When Mn₄Ir₃PtSn₄ [P4̄3m, No. 215] (magnetic configuration: parallel) is calculated with HSE06 hybrid DFT, the theoretical bandgap is 0.00 eV.

When TlYbSe₂ [P6₃/mmc, No. 194] is calculated with PET-OMat-S (machine-learned potential), the frequency of the lowest Γ-point optical mode (negative values denote imaginary frequencies) is 28.60 cm^-1.

We ran MACE-MPA-0 (machine-learned potential) on PdAg [P21/m] and found that its G_Hill is 38.17 GPa, its Young's modulus E in the Hill approximation is 102.3 GPa, its Hill-averaged Poisson ratio is 0.340, its longitudinal sound speed in the polycrystalline material is 3.849 km/s, its S-wave velocity of the polycrystalline material is 1.896 km/s and its Debye temperature (elastic) is 247.7 K.

We ran DFT (PBEsol) on KBe4As2P [R-3m] (on the lattice of RbBe4As2P) and found that its electronic density of states near the Fermi level (within about 0.2 eV) is 0.059 states/eV per atom.

We ran r2SCAN meta-GGA on Mo4Co2CuNi [Pmm2] and found that its V/N is 12.9 Å³ per atom.

We ran HSE06+D3 on O₂BrF [Cc, No. 9] (at a pressure of 3 GPa) and found that its theoretical bandgap is 4.14 eV.

When LuHBrI [P-3m1] (P-3m1 order with 15% unlike pairs) is calculated with optPBE-vdW (remark: doubtful: it includes the strain energy of another functional's geometry), the formation energy per atom is -1.50 eV per atom.

We ran PET-OMat-S (machine-learned potential) on Hg₂Cd₃S₄Te [R3m, No. 160] and found that its bulk modulus B is 46 GPa.